First-principles data

aluminium selenide (Cc, #9), (100) face
functional: r2SCAN
remark: may be polar
γ_surf: 0.48 J m⁻²